Simulation summary

We ran PBEsol on cubic Th3P4-type titanium(IV) nitride and found that its longitudinal wave speed cL in a polycrystal is 9.131 km s⁻¹, its transverse sound velocity vt of the polycrystalline aggregate is 5.273 km s⁻¹ and its Debye temperature ΘD from the average sound velocity is 849.4 K.